DFT results

1. rutile-type MgF2: PBE lowest optical-branch frequency at the BZ center (negative for an imaginary mode) 92.20 cm-1, direction-averaged optical dielectric constant 2.003, zero-frequency electronic refractive index (directional average) 1.415, signed birefringence (nε − nω) 0.014 [measured: electronic permittivity = 1.9 (rutile), refractive index = 1.38 (approximate), size of the birefringence = 0.012 (single crystal, green light, optically positive)]
2. tetragonal FeCoB2 (#119): MACE-MPA-0 (machine-learned potential) lowest optical-branch frequency at the BZ center (negative for an imaginary mode) 174.2 cm-1